Crystal & Symmetry & Case & Theory & Remark & Result \\
\hline
(CH$_3$)$_3$CNH$_2$* dissociating into CH$_3$C(CH$_2$)(CH$_3$)NH$_2$* and H* on Mo (110) precovered with 1.1 methylbenzene per square nanometre & - & lateral cell area: 1.75 nm² & r²SCAN+rVV10//rev-vdW-DF2 & the same calculation in rev-vdW-DF2 missed its lab check on clean surfaces' barriers; the clean surface's cell may differ in width & energy of the transition state less that on the clean surface, both relative to the gas 0.22 eV \\
bare RuO$_2$(110) surface & - & ordered monolayer of the thiol C6H6S (R-SH → RS* + H*, R = phenyl, H* on a surface anion), 5.1 molecules/nm², 2 per cell & optB88-vdW on rev-vdW-DF2 geometries & not checked against measurements; r2SCAN+rVV10's magnetism here may be an artefact; without spin, though the layer may be magnetic & reaction energy per molecule (from the uncoated surface and the gas, negative if favourable) -2.12 eV \\
elementary step Si$_2$H$_6$* → 2 SiH$_3$* over Ru(0001) in the presence of 2.5 coadsorbed acac ligands per nm² & - & 1.59 nm² cell, acac: acetylacetonate & r²SCAN+rVV10//rev-vdW-DF2 & the same calculation in rev-vdW-DF2 missed its lab check on clean surfaces' barriers; any barrier to entering the layer is left out & energy of the transition state relative to the gas-phase reactant -4.23 eV \\
thermal ALD of RhAl on Al/Rh-terminated RhAl(110) from [RhCl(PF3)2]2, then Al(C2H5)3 & - & doses: 10 Pa for 2 s then 100 Pa for 10 s, with 5 s purges & a mean-field microkinetic model on r²SCAN+rVV10//rev-vdW-DF2 (worse than guessing on published processes) & this model missed its lab check; growth from the precursor alone may be false; unlimited, CVD-like growth from an endless supply of gas, off the film's composition, with solid C favoured; the amount may depend on the film's assumed reach & net Al growth per cycle (400 °C) 110 atoms/nm²; net Rh growth per cycle (400 °C) 45 atoms/nm² \\
α-quartz O$_2$Si & P3$_2$21, #154 & S on the O site complexed with Sn on the Si site, charge +1, spin 1/2, about C1 symmetry, nucleus: O with 2 Si at 1.58 to 1.63 Å, 3.01 Å from the atom with the most spin & HSE06 hybrid DFT & - & isotropic ¹⁷O hyperfine coupling a -2.25 MHz; axial ¹⁷O hyperfine coupling b (A∥ = a + 2b) -5.13 MHz; quadrupole coupling eQVzz/h of ¹⁷O -5.34 MHz; field-gradient asymmetry η 0.31; net spin on the atom (in its Voronoi cell) 0.028 electrons; net s spin on the atom (in its PAW sphere) 0.001 electrons \\
bare θ-TaN(0001), ending in Ta & - & surface Ta atom (bonded to H and 3 N; level with the adsorbate-free surface's top heavy atom) beside reacted EtOH (split into C2H5O (on Ta) and H (on Ta)), coverage 1.12 per nm² & r²SCAN ΔSCF on r²SCAN+rVV10 geometries & its lab check passed, but had no case like this; the surface is metastable, as it has a lower form; other products may be lower & core-level Ta 4f7/2 binding-energy shift (relative to the substrate's own line) -0.94 eV; initial-state part of the Ta 4f7/2 shift (relative to the substrate's own line) -0.49 eV; final-state (screening) part of the Ta 4f7/2 shift (relative to the substrate's own line) -0.45 eV \\
bare NiAl(110) surface & - & ordered monolayer of the thiol C6HF5S (R-SH → RS* + ½ H2, R = pentafluorophenyl), 2.89 molecules/nm², 1 per cell & r²SCAN+rVV10 on rev-vdW-DF2 geometries & this kind of calculation missed its lab check; such changes were mostly too negative & change in work function on coating -0.08 eV \\
reactant complex (RC) of the protolysis Nb(OH)3F2(g) + H2O(g) → Nb(OH)4F(g) + HF(g) & - & S = 0 & ωB97X-D3(BJ) & - & entropy at 298 K and 1 bar relative to the separated reactants -132.8 J/(mol K); total Hirshfeld charge on the first reactant's atoms -0.17 e \\